DFT results

We ran transition-state theory on r2SCAN+rVV10 on tetraisopropoxohafnium adsorbed on a full inhibitor layer of (dimethylamino)trimethylsilane (bound by SiMe3(NMe2) + H* → SiC3H9* + C2H7N; 2.8 per nm²) on amorphous SiO2 with 4.1 OH per nm² (1.45 nm² cell, gas at 10 Pa) (remark: not checked against measurements; one patch of a glass that a learned potential made; the slab has a lower form; with estimated vibrations) and found that its log10 of the equilibrium site occupancy (fraction of sites) by the intact molecule at 250 °C, neglecting reactions is -8.9.
When (cyclopentadienyl)tris(dimethylamido)hafnium adsorbed on a full inhibitor layer of benzenethiol (bound by PhSH → C6H5* + S* + ½ H2; 1.9 per nm²) on bare Ru(0001) (1.57 nm² cell, gas at 10 Pa) is calculated with transition-state theory on r2SCAN+rVV10 (remark: not checked against measurements; with estimated vibrations), the log10 of the equilibrium site occupancy (fraction of sites) by the intact molecule at 250 °C, neglecting reactions is -6.9.
We ran transition-state theory on optB88-vdW//r2SCAN+rVV10 on pyridine adsorbed on β-Si3N4(0001) with mixed OH/NH termination (6.0 and 6.0 groups per nm², respectively) (1.50 nm² cell, gas at 10 Pa) (remark: not checked against measurements; the slab has a lower form) and found that its log10 of the equilibrium site occupancy (fraction of sites) by the intact molecule at 250 °C, neglecting reactions is -4.3.
We ran transition-state theory on r2SCAN+rVV10 on RuO4 adsorbed on a full inhibitor layer of diethyl sulfide (bound by Et2S → C4H9S* + ½ H2; 2.7 per nm²), less one molecule per cell, on bare Cu(111) (1.48 nm² cell, gas at 10 Pa) (remark: not checked against measurements; with estimated vibrations) and found that its log10 of the equilibrium site occupancy (fraction of sites) by the intact molecule at 250 °C, neglecting reactions is 0.0.
When tricarbonyl(trimethylenemethane)ruthenium adsorbed on a full inhibitor layer of aniline (bound by aniline + OH* → C6H6N* + H2O; 4.2 per nm²) on a-HfO2 with a surface OH coverage of 6.7 per nm² (1.19 nm² cell, gas at 10 Pa) is calculated with transition-state theory on optB88-vdW//r2SCAN+rVV10 (remark: not checked against measurements; one patch of a glass that a learned potential made; with estimated vibrations), the log10 of the equilibrium site occupancy (fraction of sites) by the intact molecule at 250 °C, neglecting reactions is -8.4.
When (cyclopentadienyl)tris(dimethylamido)hafnium adsorbed on a full inhibitor layer of 1-hexyne (bound by BuCCH → C6H9* + ½ H2; 5.4 per nm²) on bare W(110) surface (1.48 nm² cell, gas at 10 Pa) is calculated with transition-state theory on rev-vdW-DF2//r2SCAN+rVV10 (remark: not checked against measurements; with estimated vibrations), the log10 of the equilibrium site occupancy (fraction of sites) by the intact molecule at 250 °C, neglecting reactions is -11.0.
We ran transition-state theory on optB88-vdW//r2SCAN+rVV10 on trimethylaluminium adsorbed on a full inhibitor layer of aniline (bound by aniline + OH* → C6H6N* + H2O; 4.5 per nm²) on a-Al2O3 with a surface OH coverage of 7.2 per nm² (1.11 nm² cell, gas at 10 Pa) (remark: not checked against measurements; one patch of a glass that a learned potential made; the slab has a lower form; with estimated vibrations) and found that its log10 of the equilibrium site occupancy (fraction of sites) by the intact molecule at 250 °C, neglecting reactions is -11.9.
When MoF6 adsorbed on a full inhibitor layer of acetic acid (bound by AcOH → C2H3O2* + ½ H2; 5.6 per nm²), less one molecule per cell, on bare (100) face of TiN (1.78 nm² cell, gas at 10 Pa) is calculated with transition-state theory on optB88-vdW//r2SCAN+rVV10 (remark: not checked against measurements; with estimated vibrations), the log10 of the equilibrium site occupancy (fraction of sites) by the intact molecule at 400 °C, neglecting reactions is 0.0.